Calculated properties

BaHfO2S (P4/mmm); CHGNet 0.3.0 (machine-learned potential); shear modulus (VRH average): 46.53 GPa; E_Hill: 121.6 GPa; single-crystal elastic constant C11: 225.6 GPa; single-crystal elastic constant C12: 135.9 GPa; single-crystal elastic constant C13: 38.79 GPa; single-crystal elastic constant C33: 136.6 GPa
rock-salt magnesium telluride; DFT (PBE); shear modulus (VRH average): 30.72 GPa; E_Hill: 75.43 GPa; single-crystal elastic constant C11: 88.89 GPa; single-crystal elastic constant C12: 24.87 GPa; single-crystal elastic constant C44: 29.88 GPa
Rh6WTa (P4/mmm, no. 123); PET-OMat-S (machine-learned potential); shear modulus (VRH average): 148.3 GPa; E_Hill: 374.0 GPa; single-crystal elastic constant C11: 401.2 GPa; single-crystal elastic constant C12: 191.4 GPa; single-crystal elastic constant C13: 190.6 GPa; single-crystal elastic constant C33: 401.6 GPa
AlGaInP3 (P3m1, no. 156); GFN1-xTB (tight binding); shear modulus (VRH average): 32.92 GPa; E_Hill: 85.50 GPa; single-crystal elastic constant C11: 118.1 GPa; single-crystal elastic constant C12: 47.53 GPa; single-crystal elastic constant C13: 42.84 GPa; single-crystal elastic constant C33: 134.4 GPa
lithium bismuthate (R-3, no. 148); SevenNet-0+D3(BJ) (machine-learned potential); shear modulus (VRH average): 24.18 GPa; E_Hill: 65.15 GPa; single-crystal elastic constant C11: 155.5 GPa; single-crystal elastic constant C12: 73.62 GPa; single-crystal elastic constant C13: 31.14 GPa; single-crystal elastic constant C33: 93.59 GPa
ordered Sn0.25Ge0.125Si0.625 (Cmm2, no. 35); GFN1-xTB (tight binding); shear modulus (VRH average): 31.40 GPa; E_Hill: 82.07 GPa; Hill-averaged Poisson ratio: 0.307; Vickers hardness HV from an empirical formula: 4.742 GPa; longitudinal wave velocity of the polycrystalline aggregate: 5.334 km/s; transverse wave speed cT in a polycrystalline solid: 2.817 km/s
sodium lanthanum disulfide (R-3m, no. 166), at 4.5 GPa; PBE+D3; shear modulus (VRH average): 32.48 GPa; E_Hill: 82.85 GPa; single-crystal elastic constant C11: 120.0 GPa; single-crystal elastic constant C12: 41.80 GPa; single-crystal elastic constant C13: 43.56 GPa
chalcopyrite magnesium silicon arsenide; DFT (r2SCAN); shear modulus (VRH average): 32.62 GPa; E_Hill: 84.09 GPa; single-crystal elastic constant C11: 106.8 GPa; single-crystal elastic constant C12: 46.19 GPa; single-crystal elastic constant C13: 54.60 GPa